Calculations on orthorhombic barium rhodium germanide BaRh5Ge3 [Cmcm] with r2SCAN yield an enthalpy of formation of -0.6 eV atom⁻¹.
Calculations on tetragonal Ca2FeO3Br [P4/nmm] with r2SCAN+U yield an enthalpy of formation of -2.5 eV atom⁻¹.
Calculations on tetragonal tantalum niobium sulfide TaNbS [P4/nmm] with optB86b-vdW yield an enthalpy of formation of -0.7 eV atom⁻¹.
With r2SCAN+U, we obtain for hexagonal cesium manganese fluoride CsMnF3 [P6_3/mmc] an enthalpy of formation of -3.0 eV atom⁻¹.
With r2SCAN, we obtain for orthorhombic sodium osmium nitride Na3OsN3 [Cmc2_1] an enthalpy of formation of -0.1 eV atom⁻¹.
With r2SCAN, we obtain for tetragonal sodium manganese sulfide Na5MnS4 [P-42m] an enthalpy of formation of -1.0 eV atom⁻¹.
Calculations on Tl3Mo2F9 [R3m] with r2SCAN+U yield an enthalpy of formation of -2.4 eV atom⁻¹.
With r2SCAN+D4, we obtain for rhombohedral PH2Cl2 [R3m] an enthalpy of formation of -0.5 eV atom⁻¹.
With r2SCAN, we obtain for monoclinic rubidium sodium iron oxide RbNaFe2O4 [Pc] an enthalpy of formation of -1.8 eV atom⁻¹.
With r2SCAN, we obtain for NaSrCuC4 [Cm] an enthalpy of formation of 0.1 eV atom⁻¹.
With r2SCAN+rVV10, we obtain for LiNiF3 [P1] an enthalpy of formation of -2.6 eV atom⁻¹.
Calculations on LiBiO2 [Cc] with r2SCAN+rVV10 yield an enthalpy of formation of -1.6 eV atom⁻¹.
With HSE06, we obtain for monoclinic NaP2N3F2 [Cm] an enthalpy of formation of -1.4 eV atom⁻¹.
Calculations on monoclinic silver iridium fluoride AgIrF7 [C2/m] with r2SCAN yield an enthalpy of formation of -1.5 eV atom⁻¹.
Calculations on C15 NaPt2 [Fd-3m] with rev-vdW-DF2 yield an enthalpy of formation of -0.3 eV atom⁻¹.
Calculations on monoclinic nickel bismuth sulfide Ni3Bi2S2 [C2/c] with r2SCAN yield an enthalpy of formation of -0.3 eV atom⁻¹.
Calculations on cubic SrEuCrNbO6 [F-43m] with r2SCAN yield an enthalpy of formation of -3.1 eV atom⁻¹.
Calculations on orthorhombic Mn-Pt-Zn compound MnPtZn [Pnma] with r2SCAN yield an enthalpy of formation of -0.6 eV atom⁻¹.
Calculations on hexagonal Hf-V-Ru compound Hf2V3Ru [P6_3/mmc] with r2SCAN yield an enthalpy of formation of -0.3 eV atom⁻¹.
Calculations on monoclinic sodium manganese fluoride NaMnF5 [C2/m] with r2SCAN yield an enthalpy of formation of -2.8 eV atom⁻¹.
With r2SCAN, we obtain for orthorhombic lanthanum platinum germanide LaPtGe [Amm2] an enthalpy of formation of -1.2 eV atom⁻¹.
With r2SCAN+U, we obtain for triclinic Ba2V3HP6O22 [P-1] an enthalpy of formation of -2.7 eV atom⁻¹.
With r2SCAN+rVV10, we obtain for triclinic NaH2BS3O12 [P1] an enthalpy of formation of -1.6 eV atom⁻¹.
Calculations on monoclinic lanthanum gadolinium iron silicide LaGdFeSi2 [C2/m] with PBE yield an enthalpy of formation of -0.6 eV atom⁻¹.